Calculations on conduction-band electrons in monoclinic Pb2PdBr6 in P2_1/c, No. 14 with r²SCAN + SOC (remark: The undoped crystal's own electrons and holes change the coefficient by 10 μV/K or more up to 10¹⁸ per cm³ at 900 K, and the second set's often at heavier doping and lower temperature too. Those values hang on the gap, and on giving electrons and holes the same relaxation time. r2SCAN usually makes a gap too narrow. HSE06 gives these bands a gap of 2.34 eV) yield a maximum power factor per unit relaxation time (PF/τ) at room temperature of 11 ×10¹⁰ W/(m K² s), a maximum power factor per unit relaxation time (PF/τ) at 600 K of 11 ×10¹⁰ W/(m K² s) and a maximum power factor per unit relaxation time (PF/τ) at 900 K of 8.9 ×10¹⁰ W/(m K² s).